First-principles data

r2SCAN molecular dynamics gives one impact of a neutral 15 eV Ar atom on free sheet of graphene (incident along the normal, aimed at a point 0.1 Å from the middle of the widest gap between the top atoms, on a line that passes 1.32 Å from C at the top and 1.36 Å from C at the top, slab at 0 K, depths below the host's highest atom, negative above it) (remark: one trajectory, not a mean) a lattice kinetic energy of the slab at time 105.2 fs of 7.45 eV.
r2SCAN molecular dynamics predicts that one impact of a neutral 25 eV Ne atom on bare α-quartz SiO<sub>2</sub>(0001), closed by siloxane bridges (incident along the normal, aimed at a point 0.1 Å from the highest Si atom, on a line that passes 1.57 Å from O at the top and 1.51 Å from O 0.1 Å below the top, slab at 0 K, depths below the host's highest atom, negative above it) (remark: one trajectory, not a mean) has a lattice kinetic energy of the slab at time 0.8 fs of 0.00 eV, a lattice kinetic energy of the slab at time 5 fs of 0.00 eV, a lattice kinetic energy of the slab at time 9.3 fs of 0.01 eV, a lattice kinetic energy of the slab at time 14.5 fs of 0.86 eV, a lattice kinetic energy of the slab at time 17.5 fs of 4.82 eV and a lattice kinetic energy of the slab at time 27 fs of 11.83 eV.
r2SCAN molecular dynamics predicts that one impact of a neutral 25 eV Kr atom on adsorbate-free buckled-dimer Si(100)-p(2×2) surface (normal incidence, impact parameters 1.79 Å to top-layer Si and 0.84 Å to Si at depth 1.4 Å, slab at 0 K, depth measured from the topmost host atom, positive inward) (remark: one trajectory, not a mean) has a lattice kinetic energy of the slab at time 50.7 fs of 3.74 eV, a lattice kinetic energy of the slab at time 57.9 fs of 5.74 eV, a lattice kinetic energy of the slab at time 125.9 fs of 8.67 eV, a lattice kinetic energy of the slab at time 251.9 fs of 7.22 eV, a lattice kinetic energy of the slab at time 347.9 fs of 6.07 eV and a lattice kinetic energy of the slab at time 419.9 fs of 6.31 eV.
r2SCAN molecular dynamics gives one impact of a neutral 25 eV H atom on free monolayer of h-BN (incident along the normal, on a line that passes 0.71 Å from B at the top and 0.73 Å from N at the top, slab at 0 K, depths below the host's highest atom, negative above it) (remark: one trajectory, not a mean) a lattice kinetic energy of the slab at time 5.3 fs of 2.81 eV, a lattice kinetic energy of the slab at time 6.4 fs of 3.22 eV, a lattice kinetic energy of the slab at time 7.4 fs of 2.78 eV, a lattice kinetic energy of the slab at time 8.4 fs of 2.21 eV, a lattice kinetic energy of the slab at time 9.4 fs of 1.67 eV and a lattice kinetic energy of the slab at time 49.6 fs of 2.11 eV.
r2SCAN molecular dynamics predicts that one impact of a neutral 15 eV Ar atom on restructured form of amorphous Al<sub>2</sub>O<sub>3</sub> with F (normal incidence, aimed 0.1 Å from the highest atom (F), path passing 0.07 Å from F 1.3 Å above the top and 0.98 Å from Al at the top, slab at 0 K, depth below the host's highest atom (negative above)) (remark: the total energy wasn't well conserved; one trajectory, not a mean; a learned potential made the glass) has a lattice kinetic energy of the slab at time 1.3 fs of 0.00 eV, a lattice kinetic energy of the slab at time 8.9 fs of 0.00 eV, a lattice kinetic energy of the slab at time 16.7 fs of 0.11 eV, a lattice kinetic energy of the slab at time 24 fs of 2.72 eV, a lattice kinetic energy of the slab at time 28 fs of 6.25 eV and a lattice kinetic energy of the slab at time 63.1 fs of 8.99 eV.
r2SCAN molecular dynamics predicts that one impact of a neutral 35 eV Ar atom on rearranged form of bare β-Si3N4(0001) (incident along the normal, aimed at a point 0.1 Å from the highest atom, which is N, on a line that passes 0.10 Å from N at the top and 1.47 Å from Si 0.6 Å below the top, slab at 0 K, depths below the host's highest atom, negative above it) (remark: one trajectory, not a mean) has a lattice kinetic energy of the slab at time 296.4 fs of 3.95 eV.